Simulation summary

| crystal | symmetry | case | method | volume [Å^3/atom] |
|---|---|---|---|---|
| Co$_{3}$V$_{2}$ | Immm, #71 | at 12 GPa | PET-OMAD-S (machine-learned potential) | 10.5 |
| Zn$_{3}$Cd$_{2}$MgO$_{6}$ | R3, #146 | - | HSE06 | 13.3 |
| Bi$_{5}$AlIn$_{4}$ | I-4, #82 | - | SevenNet-0 (machine-learned potential) | 39.1 |
| TiWSi$_{4}$ | P4/nmm, #129 | - | r²SCAN+SOC | 13.7 |
| Li$_{5}$NBr$_{2}$ | Immm, #71 | at 8 GPa | PBEsol | 13.8 |
| GaVF$_{6}$ | R-3, #148 | +0.75% biaxial strain in the (0001) plane | SevenNet-l3i5 (machine-learned potential) | 13.1 |
| monoclinic CaO7Si2Sn | C2 | - | PBEsol | 12.1 |
| Ag$_{4}$HfMg | Cmmm, #65 | - | HSE06 | 18.2 |